Formula  Symmetry  Case  Method  Remark  Result
Si(100)-(2×1):H with one H per dimer atom  -  etch step (*Si)2(*SiH)Si(NH2) + HCl(g) → (*Si)2SiCl(NH2) + *SiH2 (HCl breaking the Si-Si dimer bond), 1.18 nm² slab model  r2SCAN+rVV10  a proton is already shared or passed in the adsorbed state  barrier ZPE correction (referenced to the adsorbed initial state) -0.18 eV; zero-point contribution to the adsorption energy of the reactant 0.17 eV
sixfold-coordinated site on GaF₃(011̄2)  -  reaction Ga* + 3 F* + C2H6(g) → Ga vacancy + GaF2(C2H5)(g) + HF(g) at a top Ga atom (originally bonded to 6 F), A = 2.01 nm² per surface cell  rev-vdW-DF2//r2SCAN+rVV10  r2SCAN+rVV10 missed its lab check on which materials etch  overall reaction energy, normalized per atom removed 4.12 eV
amorphous GaZnO_x (Ga/Zn = 1/1)  -  O atom (bonded to 2 Ga and 2 Zn at 1.86 to 2.11 Å), undefected host, quenched structure no. 3  r2SCAN meta-GGA  such values missed their lab check; a learned potential made the glass  electric quadrupole coupling constant C_Q of the O-17 nucleus 2.93 MHz; electric-field-gradient (EFG) asymmetry η 0.56
gas-phase dissociative ionization e⁻ + GaMe(NMe2)2 → GaMe(NMe2) + NMe2⁺ (rearranged) + 2 e⁻  -  -  B2GP-PLYP-D3(BJ)//ωB97X-D3(BJ)  not checked against measurements  thermochemical reaction threshold ΔE(0 K) 8.98 eV
gas-phase dissociation LaCl2(OSiMe3)⁺ → LaCl(OSiMe3) + Cl⁺  -  -  ωB97M-V//ωB97X-D3(BJ)  not checked against measurements  energy of dissociation at 0 K 9.39 eV
hexagonal Ti₂AlN  P6₃/mmc, #194  MAX phase, tensile loading along [21̄1̄0] under uniaxial-stress conditions  GGA-PBEsol  -  true stress σ at a tensile strain of 15% 27.5 GPa; true stress σ at a tensile strain of 17.5% 30.2 GPa
β-Si₃N₄(0001) (OH: 6.0 nm⁻², NH: 6.0 nm⁻²)  -  band of the rock of CH3 bonded to Si (mixed with the antisymmetric Si-C stretch of CH3 bonded to Si; the 2nd highest in wavenumber of 3 such; 2 modes per cell) at the reacting site after the step O-H* + SiMe3(NMe2) → O-SiMe3* + HNMe2, A_cell = 1.5 nm²  r2SCAN+rVV10  the product may have lower forms  band composition (share of the assigned motion) 60 %
NH₃ + F → NH₂ + HF reaction with all species adsorbed on Pt(111)  -  -  harmonic transition-state theory on optB88-vdW//rev-vdW-DF2  the same calculation in rev-vdW-DF2 missed its lab check on barriers  log10(k_rev/s⁻¹) at 300 °C, per site at unit coverages 8.1
orthorhombic NiSi  Pnma, #62  vacancy-assisted iridium migration, starting pair Ir_Si–V_Si, lowest pair with Ir at Ni's site, cell axes with b < a < c, elemental or spontaneous-vacancy rich limits, no competing compounds  RPBE on r2SCAN geometries  the same calculation in r2SCAN missed its lab check; diffusion in real samples may be far faster  Ni-rich activation energy for diffusion via equilibrium vacancies 1.06 eV; Si-rich activation energy for diffusion via equilibrium vacancies 1.99 eV
amorphous InZnO_x (In/Zn = 2/1)  -  In atom (bonded to 5 O at 2.05 to 2.25 Å), undefected host, quenched structure no. 6  r2SCAN meta-GGA  such values missed their lab check, which had only other elements; a learned potential made the glass  ¹¹⁵In quadrupolar coupling constant C_Q -198 MHz; electric-field-gradient (EFG) asymmetry η 0.77
reaction Rh(cod)(Cp)* + H* → Rh(cod)* + CpH* on Rh(211) precovered with 11.2 H per nm²  -  1.78 nm² cell, cod: 1,5-cyclooctadiene  harmonic transition-state theory on RPBE//rev-vdW-DF2  an adsorbate's ring lies on the surface, and has nearly left its metal; the barrier may be too high, as the path starts above the reactants' lowest state; the barrier may be too low, as DFT didn't follow the whole path; DFT didn't follow the whole path; may be too fast, as any rise to the separated fragments isn't counted  log10 of the site-normalized forward rate constant in s⁻¹ at unit coverages, 200 °C -8.1; log10 of the site-normalized forward rate constant in s⁻¹ at unit coverages, 300 °C -4.5; log10 of the site-normalized forward rate constant in s⁻¹ at unit coverages, 400 °C -2.0
amorphous ZrO2 on amorphous Al2O3  -  O atom (bonded to 2 Al at 1.80 to 1.83 Å and 1 Zr at 2.17 Å; 4.7 Å from the defect's centre; 0.1 Å into the amorphous ZrO2 from the interface) at an O vacancy (charge +2; 0.9 Å into the amorphous Al2O3 from the interface) in a stack  r2SCAN ΔSCF on HSE06 geometries  atoms' shifts narrowly missed their lab check; one small model of the interface; includes a wider rearrangement of the stack; atoms move off their sites  O 1s core-level shift with respect to the mean binding energy in the interior of a-ZrO₂ without the defect 1.34 eV
wurtzite ZnO  P6₃mc, #186  gold-for-zinc substitution, defect charge -1, Au relaxes away from the ideal site  PBEsol (partly with r2SCAN force constants) + T-matrix  not checked against measurements; the defect's scattering is probably a little low; a charged defect's resonance can depend on the cell's size  lowest resonant phonon-scattering frequency, sharp or broad, from the scattering phase shifts 1.5 THz
α-cristobalite SiO₂(101) at a single-silanol coverage of 4.9 groups/nm²  -  etch step (*NH)Si(CH3)3 + HCl(g) → *NH2 + SiCl(CH3)3(g) (HCl breaking the last Si-N back bond), 1.63 nm² slab model  rev-vdW-DF2//r2SCAN+rVV10  not checked against measurements; a proton is already shared or passed in the adsorbed state  reactant adsorption energy (negative if bound) -0.87 eV
reaction Ni(Me-amd)2* → Ni(Me-amd)* + Me-amd* on Al/Ni-terminated NiAl(110) precovered with 11.0 H per nm²  -  1.64 nm² cell, Me-amd: N,N'-dimethylacetamidinate  rev-vdW-DF2  the barrier may be far too high, as the path may not begin at the reactant's lowest pose  transition-state Ni–N bond length for the bond being broken 2.15 Å; absolute value of the transition-state imaginary frequency, frozen slab 43 cm-1; Bader charge on the adsorbate in the transition state (net) -1.39 e; zero-point vibrational energy correction to the forward reaction barrier -0.05 eV
Hf₀.₇₅Zr₀.₂₅O₂ in the tetragonal P42/nmc structure with Mg replacing 6.25% of the cations, charge-balanced by vacancies on 3.12% of the O sites  -  stress-free, Hf₂₃Zr₇Mg₂O₆₂ SQS supercell, one configuration  HSE06 on r2SCAN+rVV10 geometries  not checked against measurements; the tetragonal cell is distorted, and is tetragonal only on average  computed energy gap (counting any defect levels) 5.86 eV